Computed values

| Formula | System | Functional | Remark | Piezoelectric modulus d33,f of a laterally clamped film along the surface normal [pm/V] |
|---|---|---|---|---|
| barium-doped Hf0.5Zr0.5O2 in the polar Pca2_1 phase, Ba on 6.25% of cation sites with compensating V_O on 3.12% of O sites | single-domain (111) epitaxial film at +2% in-plane biaxial strain, single Hf15Zr15Ba2O62 SQS, 1 ∥ long axis, 3 ∥ polarization defined relative to the fluorite phase | r2SCAN+rVV10 | not checked against measurements; the polar phase is strongly distorted; functionals disagree widely | -0.03 |
| Hf0.5Zr0.5O2, polar orthorhombic Pca21 structure, O sublattice 3.12% vacant with no charge compensation | single-domain (001) epitaxial film at +2% in-plane biaxial strain, single Hf16Zr16O62 SQS, 1 ∥ long axis, 3 ∥ polarization defined relative to the fluorite phase | GGA-PBEsol | not checked against measurements | -7.82 |
| wurtzite GaN with Sc on 41.7% of the cation sites | (0001) film at -3% biaxial strain, one quasi-random Ga28Sc20N48 cell, single domain | r2SCAN+rVV10 | this method missed its lab check | 3.23 |
| La-substituted wurtzite Al0.67Sc0.33N (8.33% cation-site substitution) | (0001) monodomain film, in-plane biaxial strain -3%, a single quasi-random Al28Sc16La4N48 configuration | GGA-PBEsol | the same calculation in r2SCAN+rVV10 missed its lab check | 7.67 |